First-principles data

1. Ca14Ti13H4O38 (Pm, monoclinic): r2SCAN+U net spin moment 0.00 μ_B/atom
2. Mg4Ga6Se13(110) (I-43m, cubic): r2SCAN+rVV10 (remark: may be polar) surface energy σ 0.49 J m-2
3. Ta49Ni11Si12 (P422, tetragonal): r2SCAN signed distance to the hull of all other phases (positive above) 33 meV/atom, DOS at the Fermi level 0.61 per eV per atom
4. B3ON2F (Cc, monoclinic): r2SCAN+rVV10 average volume per atom 9.8 Å³ per atom